| Crystal | Space group | Case | Functional | Remark | Result |
|---|---|---|---|---|---|
| Al2LaBaO6 | Fm-3m | K_{La}, site fraction 1/4 | PBEsol | doubtful: the average over energy may be far from the value at the Fermi level itself, and can even change the other way | mean density of states in a window of roughly ±0.4 eV centred on E_F 0.689 states/eV per atom |
| trinickel phosphide | P1 | - | r²SCAN | - | mean density of states in a window of roughly ±0.4 eV centred on E_F 0.601 states/eV per atom |
| Pt2TaSSe5 | Cm | - | rVV10 | - | mean density of states in a window of roughly ±0.4 eV centred on E_F 0.495 states/eV per atom |
| IrRb2ClBr5 | I4mm | - | PBEsol | - | mean density of states in a window of roughly ±0.4 eV centred on E_F 0.634 states/eV per atom; spin polarisation of the electronic states near the Fermi level -30.07 %; maximum site-projected spin moment 0.475 μ_B |
| AgPdY2 | Fm-3m | Zn_{Ag}, site fraction 1/8 | HSE06 | - | mean density of states in a window of roughly ±0.4 eV centred on E_F 0.559 states/eV per atom |
| Sn4Cu2Ni | R-3m | Co_{Cu}, site fraction 1/8 | HSE12s | - | mean density of states in a window of roughly ±0.4 eV centred on E_F 0.324 states/eV per atom |
| Ni8ScLa3 | Cm | neutral V_{Ni} (site 1 of 4), cell size N_atoms = 36 | PBEsol | - | mean density of states in a window of roughly ±0.4 eV centred on E_F 0.697 states/eV per atom |
| Nb3Te4 | P63/m | Bi_{Nb}, site fraction 1/12 | HSE06 | - | mean density of states in a window of roughly ±0.4 eV centred on E_F 0.292 states/eV per atom |
| Sn2Zn3CuPt | P63/mmc | Pb_{Sn}, site fraction 1/12 | r2SCAN+SOC | - | mean density of states in a window of roughly ±0.4 eV centred on E_F 0.248 states/eV per atom |
| Ga2Pt9Cr | P4/mmm | Ge_{Ga}, site fraction 1/8 | r²SCAN | - | mean density of states in a window of roughly ±0.4 eV centred on E_F 0.740 states/eV per atom; spin polarisation of the electronic states near the Fermi level 27.81 %; total spin magnetic moment of the cell 11.74 μ_B; maximum site-projected spin moment 3.219 μ_B |
| ordered Sn0.25Si0.75 | Pm | neutral V_{Si} (site 2 of 9), cell size N_atoms = 24 | r²SCAN | - | mean density of states in a window of roughly ±0.4 eV centred on E_F 0.178 states/eV per atom |
| TaAu2Cu | P4/mmm | - | r²SCAN | - | mean density of states in a window of roughly ±0.4 eV centred on E_F 0.513 states/eV per atom |